First-principles data

Au8CuSn2 (space group C2/m) / r2SCAN / average distance d_avg from Au to the 9 nearest atoms 2.871 Å